Simulation summary

According to DFT (LDA), Ta2Cr (I4/mmm, No. 139) (+1% strain along [110], no Poisson relaxation) has a density of states within about 0.2 eV of the Fermi energy of 1.170 states/eV per atom and an average Fermi velocity of 3.781 10⁵ m/s.
According to TM, FeSi2 (Fm-3m, No. 225) has a density of states within about 0.2 eV of the Fermi energy of 0.871 states/eV per atom, an average Fermi velocity of 4.110 10⁵ m/s and a ΔE relative to Cmce of 235.1 meV atom⁻¹.
According to vdW-DF2, TiNb4 (C2/m, No. 12) has a density of states within about 0.2 eV of the Fermi energy of 1.634 states/eV per atom.
At the PBEsol+U level, LaNiO2 (P4/mmm, No. 123) shows a density of states within about 0.2 eV of the Fermi energy of 0.108 states/eV per atom, a spin polarization near EF of 51.79 % and a largest local spin magnetic moment μ_spin of 0.953 Bohr magnetons.
According to DFT-PBEsol, In4N2PAs (Cm, No. 8) has a density of states within about 0.2 eV of the Fermi energy of 0.168 states/eV per atom.
At the v2-sregTM level, FeCo3Pd3 (Imm2) (at 4 GPa) shows a density of states within about 0.2 eV of the Fermi energy of 0.671 states/eV per atom, a spin polarization near EF of -63.21 % and a largest local spin magnetic moment μ_spin of 2.877 Bohr magnetons.
According to HSE12s, Ba2Mo2PO5 (P4/mmm, No. 123) has a density of states within about 0.2 eV of the Fermi energy of 0.203 states/eV per atom.
At the hybrid DFT (HSE06) level, ordered Hg0.6Cd0.4Se (R-3m, No. 166) (remark: doubtful) shows a density of states within about 0.2 eV of the Fermi energy of 0.324 states/eV per atom.